Calculated properties

Formula	Symmetry	Case	Theory	Remark	Result
rhombohedral BiSbTe3	R3m	bismuth self-interstitial	r2SCAN+rVV10 with HSE06 band edges	further charges may be stable	(3+/2+) level relative to the valence band maximum 0.63 eV; (3+/2+) level's depth below the conduction band minimum 0.01 eV; (2+/+) level relative to the valence band maximum 0.64 eV; (2+/+) level's depth below the conduction band minimum 0.00 eV; (+/0) level relative to the valence band maximum 0.64 eV; (+/0) level's depth below the conduction band minimum 0.00 eV
GaP	-	antisite phosphorus on the gallium sublattice	HSE06	-	(2+/+) level relative to the valence band maximum 1.05 eV; (2+/+) level's depth below the conduction band minimum 1.21 eV; (+/0) level relative to the valence band maximum 1.38 eV; (+/0) level's depth below the conduction band minimum 0.89 eV; (0/−) level relative to the valence band maximum 1.95 eV; (0/−) level's depth below the conduction band minimum 0.31 eV
orthorhombic VCu2RbS4	Ama2	barium substituting for rubidium	HSE06	further charges may be stable	(+/0) level relative to the valence band maximum 1.18 eV; (+/0) level's depth below the conduction band minimum 0.97 eV
CuAu-ordered Ga0.5Al0.5N	-	antisite nitrogen on the aluminum sublattice	r2SCAN with HSE06 band edges	-	(−/2−) level relative to the valence band maximum 4.03 eV; (−/2−) level's depth below the conduction band minimum 0.14 eV